| Compound | Symmetry | Method | Result |
|---|---|---|---|
| dittmarite-type NH4CoPO4·H2O | - | r²SCAN+U+rVV10 | electrons per atom (filled shells, P 3p) 1.1; band centre from the valence band top (filled shells, P 3p) -5.82 eV; electrons per atom (filled shells, O 2p) 5.1; band centre from the valence band top (filled shells, O 2p) -3.99 eV |
| O13 P3 Sn3 | P2_1/m | r2SCAN | electrons per atom (filled shells, O 2p) 4.9; band centre from the Fermi level (filled shells, O 2p) -5.76 eV |
| TaV2Mo2 intermetallic | R-3m | r2SCAN | electrons per atom (filled shells, Ta 5d) 4.0; band centre from the Fermi level (filled shells, Ta 5d) -2.24 eV; electrons per atom (filled shells, V 3d) 3.8; band centre from the Fermi level (filled shells, V 3d) -1.43 eV; electrons per atom (filled shells, Mo 4d) 5.4; band centre from the Fermi level (filled shells, Mo 4d) -2.17 eV |
| N2 Rb2 Te1 | C2/c | r²SCAN+rVV10 | electrons per atom (filled shells, Te 5p) 5.3; band centre from the valence band top (filled shells, Te 5p) -0.25 eV |